Simulation summary

formula; space group; case; method; remark; result
4H-SiC(0001) with one OH on every top-layer Si atom; -; ordered monolayer of the silanetriol C11H26O4Si (O-H* + R-Si(OH)3 → O-Si(OH)2R* + H2O, R = 11-hydroxyundecyl); optB88-vdW on rev-vdW-DF2 geometries; "not checked against measurements; on the hexagonally stacked one of this polytype's two terraces; the silanes aren't cross-linked; a small difference, which magnifies errors"; "differential reaction energy per molecule from 3.49 to 4.07 molecules/nm² (negative = favorable) -2.1 eV; differential reaction energy per molecule from 4.07 to 4.88 molecules/nm² (negative = favorable) 1.9 eV"
C on Si's site near the interface of SiO2 on the polar faces of 4H-SiC (model 3); -; 0.8 Å into the 4H-SiC from interface 1, the Si face, (0001), of 4H-SiC against SiO2, at a site bonded to 3 C + 1 O, Fermi level at the VBM of 4H-SiC, against graphite and Si; HISS; "one site in one model; not checked against measurements"; "ΔHf (q = +1) 5.39 eV; ΔHf (q = 0) 5.69 eV; ΔHf (q = -1) 8.54 eV; ΔHf (q = -2) 12.08 eV"
AlN(0001) with 75% F coverage relative to the top-layer Al sites; -; F atom (bonded to H, and to Al of the surface) of intact adsorbed HF, coverage 1.00 per nm²; HSE06 ΔSCF on r2SCAN+rVV10 geometries; "not checked against measurements; the slab has an unscreened polarization field; partly dissociated, with a bond stretched by over 18%; a bond of the surface opens"; F 1s BE shift (reference: F attached to H in HF vapor) -1.37 eV
β-Ga2O3; C2/m; Al on Ga's site next to Be on Ga's site, charge +1, spin 1, on the Ga site with 4 O at a mean 1.84 Å and the Ga site with 6 O at a mean 2.00 Å, about C1 symmetry, nucleus: Al with 6 O at 1.89 to 2.00 Å, part of the defect, 4.58 Å from the atom with the most spin; HSE06; the isotropic part lacks core polarization; "principal ²⁷Al hyperfine coupling of smallest magnitude 0.19 MHz; aluminum-27 A-tensor principal value ranked second by magnitude -0.29 MHz; largest-magnitude principal value of the ²⁷Al hyperfine tensor -0.40 MHz"
outward diffusion of O at the Si-terminated C49-TiSi2(021) surface; -; axes a < c < b, the most weakly bound atom of an adsorbed layer of 9.8 O atoms/nm² (8 per cell), with the others left on the surface, from its most stable site up to 2.37 Å deep to that on the surface; rev-vdW-DF2; "not checked against measurements; the real surface would probably be partly covered by its own adatoms; the layer reconstructs the surface, and other reconstructions may be lower; a whole plane shifted sideways, so it may depend on the slab's size; metastable, as a structure with another adatom moved lies over 1 eV lower; the highest saddle may be that of a move along the surface; not the effective barrier, as the route passes a lower minimum that would trap the atom"; energy of the saddle point relative to the starting site, without zero-point energy 0.38 eV
Si3Ge (P-4m2) doped with bismuth to 3.8×10²⁰ cm⁻³ (1.04% of the silicon sites); -; ordered alloy, periodic array of neutral dopants, site beside 2 Si and 2 Ge, at the undoped r2SCAN lattice, site symmetry mm2, no spin-orbit coupling; TASK on r2SCAN geometries; "the same calculation in HSE06 missed its lab check; another form is close in energy, and other methods may prefer it"; "rigid-band electron optical effective mass of the undoped host at equal carrier density 0.433 m_e; unscreened intraband plasma energy ħω_p of the dopant-free host with the Fermi level rigidly shifted to the same electron density 1.10 eV"
reaction Zr(cyclo[C(CH3)CHCCHCH])(CH3O)(MeCp)(CH3)* → Zr(CH3O)(MeCp)(CH3)* + cyclo[C(CH3)CHCCHCH]* on Al-terminated D023-ZrAl3(110); -; -; rev-vdW-DF2; this method puts whole depositions too far uphill; ΔE of reaction with adsorbates at infinite separation -0.04 eV
a-As2Se3; -; reaction As-Se + HCl → As-Cl + H-Se of one molecule with one As-Se bond, at one 2.41 Å bond picked as typical, with the attacked As bonded to 3 Se, and the leaving Se to 2 As at an angle of 93° to the bond; PBE0-D3(BJ) on r2SCAN+rVV10 geometries; "not checked against measurements; a learned potential made the glass"; energy of the molecular precursor state relative to the gas-phase molecule plus the empty glass 0.89 eV
Si–N bond rupture upon HF attack on the silicon nitride model compound Si(OH)3-NHSiH3 in aqueous media; -; 4 further explicit waters, etchant at 1 mol/L, associative path; ωB97M-V/SMD//B3LYP-D4; this method missed its lab check; "Gibbs free energy of the reactant complex relative to the separated reactants at 25 °C 21.3 kJ mol⁻¹; first transition-state free energy referenced to the reactants at infinite separation (silicon–fluorine bond formation, 25 °C) 50.5 kJ mol⁻¹; ΔGIM relative to the sum of the isolated reactants (adduct intermediate, T = 25 °C) -10.0 kJ mol⁻¹; Gibbs energy of the Si–N cleavage transition state (TS2) at 25 °C measured from the reactants at infinite separation 0.6 kJ mol⁻¹; relative Gibbs energy of the post-reaction complex (25 °C, separated reactants as zero) -32.1 kJ mol⁻¹"
W; Im-3m; solute Mo on the (110) surface, unreconstructed, with the step along [1-11], on the vicinal (5 4 -1) surface with terraces 11.6 Å wide, one Mo per 8.2 Å of step, with Mo as an adatom on the terrace; PBEsol; converged only to about 0.04 eV; change in work function (Φ − Φ_clean) -0.45 eV
Sc(acac)3 adsorbed on Al/Sc-terminated Al3Sc(111) precovered with 10.3 Sc per nm²; -; 2.03 nm² cell, acac: acetylacetonate; rev-vdW-DF2; "the surface itself rearranges; it may split as it lands"; longest C-O bond length in the adsorbate 1.49 Å
W_Ge-doped rutile-type GeO2 (P42/mnm) at 4.17% Ge-site occupancy (1.5×10^21 cm^-3); -; periodic array of neutral dopants, at the undoped r2SCAN lattice, site symmetry mmm, no spin-orbit coupling; r2SCAN; "the same calculation in HSE06 missed its lab check; another form is close in energy, and other methods may prefer it; dopant states pin the Fermi level, so the carrier count is an estimate"; "optical bandgap increase with EF raised rigidly in the undoped host bands to give the same electron count 0.230 eV; rigid-band electron optical effective mass of the undoped host at equal carrier density 0.289 m_e; unscreened intraband plasma energy ħω_p of the dopant-free host with the Fermi level rigidly shifted to the same electron density 0.534 eV"
amorphous indium gallium zinc oxide with an atomic ratio of In:Ga:Zn = 3:2:1; -; "O atom (bonded to 3 In and 2 Zn; to 3 In and 1 Zn without the defect; 3.96 Å from the defect) at an O vacancy holding one H (charge -1; as H on metal; the missing O was bonded to 1 In, 2 Ga and 1 Zn; nearest metals Ga at 1.8 Å, In at 1.9 Å, Ga at 2.3 Å, Zn at 2.3 Å and Ga at 3.5 Å)"; HSE06 on r2SCAN geometries; "such values missed their lab check; a learned potential made the glass; metals trap two of the electrons, and in HSE06 such forms are almost never as stable as charge +1"; C_Q (e²qQ/h) of ¹⁷O 1.73 MHz
otherwise H-covered Si(110); -; "band of the rock of SiH3 bonded to Si (mixed with the motion of the slab's own bonds; 2 modes per cell) at the reacting site after the step SiH3CH3(g) → SiH3* + CH3* (at two bonded surface atoms (bare Si and bare Si)), 1.3 nm² cell"; r2SCAN+rVV10; the product may have lower forms; "intensity-weighted band centre (harmonic) 528 cm⁻¹; harmonic wavenumber ν̃ of the deuterated analogue (D instead of H) 447 cm⁻¹"
zinc-blende InP; F-43m, no. 216; (O(P)–O(P)) defect complex, charge 0; r2SCAN; -; average Bader charge of 2 P atoms 6.3 Å from the defect center -0.83 e
Al,Mo-codoped polar orthorhombic HfO2 (Pca2₁) with 6.25% Al and 3.12% Mo on the cation sites; -; stress-free, one quasi-random Hf29Al2MoO64 cell; LDA; "not checked against measurements; uncertain, as one strain is very soft"; "K_VRH 218 GPa; Hill-averaged shear modulus 111 GPa"
a-InGaO (In:Ga = 1:2); -; "O atom (bonded to 1 In and 2 Ga; 3.34 Å from the defect) at interstitial H (charge -1; as H on metal; nearest metals Ga at 1.5 Å, Ga at 2.5 Å, Ga at 3.0 Å, Ga at 3.1 Å and Ga at 3.3 Å)"; HSE06 on r2SCAN geometries; "such values missed their lab check; a learned potential made the glass; usually not the lowest form at this charge"; C_Q (e²qQ/h) of ¹⁷O 5.62 MHz
Cl substituting for Si at the coincidence interface of tetragonal MoSi2(110) with O-terminated α-quartz SiO2(0001); -; one solute atom per 1.59 nm², matched at 9:7 surface cells, rotated by 19°, SiO2 strained by 4.4% and 4%; r2SCAN; "not checked against measurements; an idealized interface, with no sites tried inside the SiO2; the partner has distorted; the solute relaxes over 1 Å off that site"; min E_seg vs. substitutional solute in bulk MoSi2 (E_seg < 0: segregation favored) -4.25 eV
bare GaAs(110); -; C atom (bonded to H, O and 2 C) of intact adsorbed AlMe2(OiPr), coverage 0.74 per nm²; HSE06 ΔSCF on r2SCAN+rVV10 geometries; not checked against measurements; C 1s CLS (zero at C attached to H, O and 2 C in gas-phase Me2AlOiPr) -0.64 eV
H_O in a-InHfO (In:Hf = 5:1); -; -; DD-PBE0; "a learned potential made the glass; not checked against measurements"; "site-to-site standard deviation of the H incorporation energy into the vacancy from H2 gas, per H, q = 0 (empty) and q = +1 (filled), EF at the CBM 0.39 eV; site-to-site standard deviation of the H incorporation energy into the vacancy from H2 gas, per H, q = +2 (empty) and q = +1 (filled), EF at the CBM 0.59 eV"
hydroxylated (101) face of α-cristobalite SiO2 with 4.9 OH nm⁻² present as single silanols; -; "band of the O-H stretch of hydrogen-bonded OH bonded to Si (the higher in wavenumber of 2 such; one mode per cell) at the reacting site after the step O-MoCl4* + H2O → O-MoCl3(OH)* + HCl (earlier: MoCl5 binds at O-H and loses Cl as HCl), 1.6 nm² cell"; rev-vdW-DF2; the product may have lower forms; average length of the bonds undergoing the stretching vibration 0.982 Å
CaF2(111); -; reaction Ca* + 2 F* + Si(CH3)3(OCH3)(g) → Ca vacancy + CaF(OCH3)(g) + SiF(CH3)3(g) at a top Ca atom (originally bonded to 7 F), 1.52 nm² cell; rev-vdW-DF2//r2SCAN+rVV10; r2SCAN+rVV10 missed its lab check on which materials etch; overall reaction energy, normalised to the number of atoms removed 6.06 eV
gaseous Al(SiH3)3; -; name: tris(silyl)aluminium; binary-encounter-Bethe (BEB) theory on G0W0 levels//ωB97X-D3(BJ); not checked against measurements; "total ionisation cross section σ_ion for 70 eV electrons 17.9 Å²; total ionisation cross section σ_ion for 100 eV electrons 16.3 Å²; total ionisation cross section σ_ion for 200 eV electrons 11.7 Å²; total ionisation cross section σ_ion for 500 eV electrons 6.35 Å²; total ionisation cross section σ_ion for 1000 eV electrons 3.73 Å²"
the reaction AlH(CH3)2* → Al(CH3)2* + H* on Al-terminated Al3Ti(110) precovered with 3.6 CH3CH(CH3)O per nm²; -; 1.4 nm² cell; r2SCAN+rVV10//rev-vdW-DF2; "the same calculation in rev-vdW-DF2 missed its lab check on clean surfaces' barriers; the layer rearranges into a higher form than its reference, and a lower one may exist; the barrier may be too low, as DFT didn't follow the whole path; it binds differently on the clean surface"; ΔETS relative to the clean surface (gas-phase reference for both) 1.12 eV